Crystal  Case  Method  Remark  Energy difference from the polar Pca2_1 film, E − E_film(Pca2_1) [meV per formula unit]
Hf₀.₅Zr₀.₅O₂ with the tetragonal P42/nmc structure  polar-phase (101) in-plane lattice, ε_∥ = -2%, this phase in its lowest-energy epitaxial orientation, single quasirandom Hf₁₆Zr₁₆O₆₄ supercell  DFT (LDA)  the same calculation in r2SCAN+rVV10 missed its lab check  37.1
ZrO₂ with the tetragonal P42/nmc structure  lattice-matched to the polar phase's (101) plane under -1% biaxial strain, in its own preferred orientation by energy  DFT-PBEsol  the same calculation in r2SCAN+rVV10 missed its lab check  27.0
polar orthorhombic (Pca21) HfO2 with Y on 6.25% of the cation sites and compensating vacancies on 1.56% of the O sites  clamped to the polar phase's (111) plane at +2% biaxial strain, in its own lowest orientation, one quasi-random Hf30Y2O63 cell  r²SCAN+rVV10  not checked against measurements  0.0